Calculated properties

* gaseous Si(NMe2)(OMe)2, name: (dimethylamido)dimethoxosilicon: binary-encounter-Bethe (BEB) theory on G0W0 levels//ωB97X-D3(BJ) (remark: this method missed its lab check) total electron-impact ionization cross section at the peak 21.3 Å²